Computed values

With r²SCAN+rVV10, we obtain for Ba3SrCa2Te6 (C2/m, monoclinic) an electrons per atom (filled shells, Ba 5p) of 6.0, a band centre from the valence band top (filled shells, Ba 5p) of -12.72 eV, an electrons per atom (filled shells, Te 5s) of 1.8, a band centre from the valence band top (filled shells, Te 5s) of -9.63 eV, an electrons per atom (filled shells, Te 5p) of 5.4 and a band centre from the valence band top (filled shells, Te 5p) of -1.26 eV.
With HSE06 hybrid DFT, we obtain for BaAl2GeSi (P3m1, trigonal) a calculated band gap of 0.00 eV.
Calculations on TlAgO2 (R-3m, rhombohedral) with r2SCAN meta-GGA yield a bulk over shear modulus of 5.98, a longitudinal sound speed of 3.82 km/s, a transverse sound speed of 1.41 km/s, a mean sound speed of 1.60 km/s, a Debye temperature of 189 K and a minimum lattice thermal conductivity of 0.58 W/(m K).
Calculations on BaTeF (C2/m, monoclinic) with r²SCAN+rVV10 yield a nearest neighbours (Ba–F) of 2.69 Å and a nearest neighbours (Te–Te) of 2.73 Å.